First-principles data

Ni2La2GeSi (P-6m2) / PBEsol / C33 126.6 GPa / C44 32.37 GPa / Drude ħω_p (rms average over x, y and z) 4.188 eV / bare in-plane plasma frequency ω_p,ab 4.795 eV / intraband plasma frequency ω_p (E ∥ c) 2.573 eV / directionally averaged resistivity–mean free path product 11.34 10⁻¹⁶ Ω m²
AuPt4Ba (P-6m2) / PBEsol / formation energy per atom -0.47 eV/atom
Ti2W2CN (I-4m2) / SevenNet-l3i5 (machine-learned potential) / Hill shear modulus 81.58 GPa / Young's modulus E in the Hill approximation 214.7 GPa / C11 416.9 GPa / C12 144.2 GPa / C13 117.4 GPa / C33 235.7 GPa
TiNbRu3Ga (Amm2), -1.5% uniaxial strain along [001] / r2SCAN / distance from niobium to the furthest atom in its first coordination sphere 3.131 angstrom / mean lateral strain ε_lat 0.474 %
Mg2Ti3 (R-3m), (0001) plane strained biaxially by -0.8% / r²SCAN-L / magnetic moment 0.40 μB/atom
Ga2Ag2GeO6 (C2/m), under 6 GPa / PBEsol / lattice parameter a 5.017 angstrom / b 8.694 angstrom / c 6.083 angstrom / mass density 6.600 g/cm^3 / average distance from each atom to its closest neighbor 1.938 angstrom / minimum first-shell coordination distance d_min of Ga 1.955 angstrom
SnMnSr (P4/nmm) / PBEsol (remark: not the ground state) / magnetic moment 1.30 μB/atom
Au3Sr (R-3m) / vdW-DF-cx / V/N 23.6 Å^3/atom
ZrTaRh2 (P4/mmm) / r2SCAN / mass density 11.78 g/cm^3 / average distance from each atom to its closest neighbor 2.750 angstrom / lattice parameter a 3.042 angstrom / c 7.284 angstrom / mean Rh-site bond distance (CN = 14) 3.003 angstrom
AlScN2 (Pmmn) / WC / theoretical E_g^dir 0.812 eV
Hg3CdS2Se2 (Cmm2) / r2SCAN / V/N 27.6 Å^3/atom
ZnBaBO3F (P-6), (11-20) plane strained biaxially by +3% / r2SCAN (remark: without LO-TO splitting) / highest-frequency Γ mode without LO–TO splitting 1239 cm^-1
CrWSi2C4 (P3m1), keeping the WMoSi2C4 lattice / r2SCAN / average DOS within approximately ±0.2 eV of the Fermi level 0.226 states/eV per atom / degree of spin polarisation around E_F 66.66 % / largest local magnetic moment (spin contribution) 2.147 μB
Al3In2P5 (I-4m2), under 2 GPa / PET-MAD-S 1.6 (machine-learned potential) (remark: without LO-TO splitting) / highest-frequency Γ mode without LO–TO splitting 463 cm^-1
NbVIr2 (P4/mmm) / PBEsol / directionally averaged resistivity–mean free path product 6.822 10⁻¹⁶ Ω m² / basal-plane ρλ 5.314 10⁻¹⁶ Ω m² / (ρλ)_c 15.77 10⁻¹⁶ Ω m² / isotropic Poisson ratio (VRH) 0.307 / polycrystalline P-wave velocity 5.533 km/s / polycrystalline shear wave velocity 2.918 km/s
MnP-type nickel monosilicide (Pnma) / optB86b-vdW / theoretical VBM–CBM gap 0.00 eV; vs experiment: band gap 0 eV (metallic, no gap)